Computed values

The reaction O-[C5H13O2Si]* + Hf(MeCp)2Me(OMe) → O-Hf(MeCp)2(OMe)* + [C5H13O2Si]Me* (Hf(MeCp)2Me(OMe) = methoxo(methyl)bis(methylcyclopentadienyl)hafnium) at a full inhibitor layer of trimethoxy(propyl)silane (bound by Si(nPr)(OMe)3 + H* → SiC5H13O2* + CH4O; 2.5 per nm²), less one molecule per cell, on amorphous HfO2 surface with an OH density of 6.7 nm⁻² (1.19 nm² supercell) was studied in rev-vdW-DF2//r2SCAN+rVV10 (remark: not checked against measurements; a spectator ligand has slipped on or left its metal; one patch of a glass that a learned potential made), where its reaction energy (from the separated reactants to the adsorbed products) equals 0.27 eV.
the reaction C2H4* → 2 CH2* on Ru(10-11) was studied in rev-vdW-DF2 (remark: not checked against measurements), where its reaction energy (each species adsorbed separately) equals -0.31 eV.
Within RPBE//rev-vdW-DF2, the reaction Ni(Me-amd)* → Ni(CH3NC(CH3)NCH2)* + H* on Al/Ni-terminated NiAl(110) (Me-amd: N,N'-dimethylacetamidinate) (remark: this method puts whole depositions too far uphill) is found to have a reaction energy (each species adsorbed separately) of 0.66 eV.
Within PBE0-D3(BJ) on r2SCAN+rVV10 geometries, the reaction Si-O + H2 → Si-H + H-O of one molecule with one Si-O bond in organosilicate glass (SiCOH) with CH3/Si = 1/3 (Si30C10O55H30 model) (one bond selected for low ETS, r = 1.63 Å, CN(attacked Si) = 4 O, CN(leaving O) = 2 Si, θ(Si–O–Si) = 126°) (remark: the same calculation in r2SCAN+rVV10 missed its lab check on reaction energies; the glass is a bond-switching model) is found to have a reaction energy (from the free gas and the empty glass, negative if favourable) of 0.85 eV.
Within r2SCAN+rVV10, the reaction HfCl4 → HfCl3* + Cl* at a full inhibitor layer of 1,2-ethanedithiol (bound by ethanedithiol → C2H4* + 2 S* + H2; 2.0 per nm²) on bare W(110) (1.48 nm² cell) (remark: not checked against measurements; the inhibitors move aside, over an unknown barrier) is found to have a reaction energy (from the separated reactants to the adsorbed products) of -1.16 eV.
the dissociation of adsorbed SiClI into adsorbed SiI and Cl on the Ni/Si-terminated NiSi(111) surface was studied in optB88-vdW//rev-vdW-DF2 (remark: not checked against measurements; the surface itself rearranges; a bond is so stretched that an adsorbate may be little more than its pieces), where its reaction energy (each species adsorbed separately) equals -0.79 eV.
The reaction MoCl5 → MoCl4* + Cl* at a full inhibitor layer of butanethiol (bound by BuSH → C4H9S* + ½ H2; 5.6 per nm²), less one molecule per cell, on clean (100) surface of TiN (1.78 nm² supercell) was studied in r2SCAN+rVV10 (remark: not checked against measurements; other bonds change too; the inhibitors move aside, over an unknown barrier; the reference layer relaxed to a lower form), where its reaction energy (from the separated reactants to the adsorbed products) equals -2.81 eV.
The reaction [C2F3O2]* + Ru(EtCp)2 → EtCp* + [C2F3O2]Ru(EtCp) (Ru(EtCp)2 = bis(ethylcyclopentadienyl)ruthenium) at a full inhibitor layer of CF3COOH (bound by CF3COOH + OH* → C2O2F3* + H2O; 3.4 per nm²) on amorphous SiO2 surface with an OH density of 4.1 nm⁻² (1.45 nm² supercell) was studied in r2SCAN+rVV10 (remark: not checked against measurements; one patch of a glass that a learned potential made; the slab has a lower form), where its reaction energy (from the separated reactants to the adsorbed products) equals 1.92 eV and its reaction energy (from the separated reactants to the separated products) equals 2.53 eV.